Computed values

Within r2SCAN meta-GGA, Ba2Ca3Si4 (#12) is found to have a formation energy of -0.46 eV per atom.

C28H12F4I2N2 (#2) was studied in r²SCAN+rVV10, where its distance to the next valence band equals 0.14 eV.

Within r²SCAN+U, Mg3Mn5O4(BO3)4 (#1) is found to have a mean Bader basin volume (Mg) of 4.7 Å³, a mean Bader basin volume (Mn) of 8.4 Å³, a mean Bader basin volume (B) of 1.6 Å³ and a mean Bader basin volume (O) of 13.4 Å³.

NaTiO(AsO4) (#14) was studied in r2SCAN meta-GGA, where its electrons per atom (filled shells, Ti 3d) equals 1.9, its band centre from the valence band top (filled shells, Ti 3d) equals -2.59 eV, its electrons per atom (filled shells, As 4s) equals 0.5, its band centre from the valence band top (filled shells, As 4s) equals -8.24 eV, its electrons per atom (filled shells, As 4p) equals 1.2 and its band centre from the valence band top (filled shells, As 4p) equals -4.68 eV.